First-principles data

Rb3GeS3 (C2/m)
functional: the Bethe-Salpeter equation (on r2SCAN's bands)
BSE binding energy of the lowest singlet exciton: 0.787 eV
energy offset ΔE of the lowest optically bright exciton from the lowest singlet state: 0.000 meV
energy spacing from the lowest singlet exciton (S1) to the first nondark one: 0.000 meV
total oscillator strength of the first bright excitonic transition: 1.32 per nm³
oscillator strength f of the lowest-energy bright exciton, maximized over light polarization: 4.0 per nm³
exciton singlet–triplet splitting: 532.7 meV

ScAlSb2O6 (R3)
functional: the Bethe-Salpeter equation (on r2SCAN's bands)
BSE binding energy of the lowest singlet exciton: 0.742 eV
energy offset ΔE of the lowest optically bright exciton from the lowest singlet state: 0.000 meV
energy spacing from the lowest singlet exciton (S1) to the first nondark one: 0.000 meV
total oscillator strength of the first bright excitonic transition: 4.65 per nm³
oscillator strength f of the lowest-energy bright exciton, maximized over light polarization: 7.0 per nm³
exciton singlet–triplet splitting: 585.1 meV

sanmartinite (zinc tungstate)
functional: the Bethe-Salpeter equation (on r2SCAN's bands)
BSE binding energy of the lowest singlet exciton: 0.500 eV
energy offset ΔE of the lowest optically bright exciton from the lowest singlet state: 0.000 meV
energy spacing from the lowest singlet exciton (S1) to the first nondark one: 0.000 meV
total oscillator strength of the first bright excitonic transition: 0.51 per nm³
oscillator strength f of the lowest-energy bright exciton, maximized over light polarization: 1.5 per nm³
exciton singlet–triplet splitting: 175.2 meV

rhombohedral HgPbF₆ (R3̄, No. 148)
functional: the Bethe-Salpeter equation (on r2SCAN's bands)
BSE binding energy of the lowest singlet exciton: 0.739 eV
energy offset ΔE of the lowest optically bright exciton from the lowest singlet state: 651 meV

orthorhombic antimony trioxide (Sb₂O₃) (Pccn, No. 56)
functional: the Bethe-Salpeter equation (on r2SCAN's bands)
BSE binding energy of the lowest singlet exciton: 0.209 eV
energy spacing from the lowest singlet exciton (S1) to the first nondark one: 0.000 meV
exciton singlet–triplet splitting: 56.9 meV

cubic thorium dioxide
functional: the Bethe-Salpeter equation (on r2SCAN's bands)
BSE binding energy of the lowest singlet exciton: 0.630 eV
energy offset ΔE of the lowest optically bright exciton from the lowest singlet state: 183 meV
total oscillator strength of the first bright excitonic transition: 1.34 per nm³
exciton singlet–triplet splitting: 234.9 meV

Cs2Se2O5 (C2/c), gap: G0W0
functional: the Bethe-Salpeter equation (on r2SCAN's bands)
BSE binding energy of the lowest singlet exciton: 2.008 eV
energy offset ΔE of the lowest optically bright exciton from the lowest singlet state: 4 meV
energy spacing from the lowest singlet exciton (S1) to the first nondark one: 4 meV
total oscillator strength of the first bright excitonic transition: 0.56 per nm³
oscillator strength f of the lowest-energy bright exciton, maximized over light polarization: 1.7 per nm³
exciton singlet–triplet splitting: 760.5 meV

CaZr(BO3)2 (R-3c), gap: G0W0
functional: the Bethe-Salpeter equation (on r2SCAN's bands)
BSE binding energy of the lowest singlet exciton: 1.343 eV
energy offset ΔE of the lowest optically bright exciton from the lowest singlet state: 0.000 meV
energy spacing from the lowest singlet exciton (S1) to the first nondark one: 0.000 meV
total oscillator strength of the first bright excitonic transition: 0.19 per nm³
oscillator strength f of the lowest-energy bright exciton, maximized over light polarization: 0.6 per nm³
exciton singlet–triplet splitting: 211.8 meV

CuSnCl3 (R3c)
functional: the Bethe-Salpeter equation (on r2SCAN's bands)
BSE binding energy of the lowest singlet exciton: 0.572 eV
energy offset ΔE of the lowest optically bright exciton from the lowest singlet state: 0.000 meV
total oscillator strength of the first bright excitonic transition: 1.21 per nm³
exciton singlet–triplet splitting: 88.4 meV

CeSiO4 (Cmcm)
functional: the Bethe-Salpeter equation (on r2SCAN's bands)
BSE binding energy of the lowest singlet exciton: 0.608 eV
energy offset ΔE of the lowest optically bright exciton from the lowest singlet state: 136 meV
total oscillator strength of the first bright excitonic transition: 0.39 per nm³
oscillator strength f of the lowest-energy bright exciton, maximized over light polarization: 1.2 per nm³
exciton singlet–triplet splitting: 3.2 meV

orthorhombic Hg₂BOF₃ (Pnma, No. 62)
functional: the Bethe-Salpeter equation (on r2SCAN's bands)
BSE binding energy of the lowest singlet exciton: 0.746 eV

trigonal SiCF₂ (P3m1, No. 156)
functional: the Bethe-Salpeter equation (on r2SCAN's bands)
BSE binding energy of the lowest singlet exciton: 0.883 eV
energy offset ΔE of the lowest optically bright exciton from the lowest singlet state: 0.000 meV
total oscillator strength of the first bright excitonic transition: 0.60 per nm³
oscillator strength f of the lowest-energy bright exciton, maximized over light polarization: 0.9 per nm³
exciton singlet–triplet splitting: 193.5 meV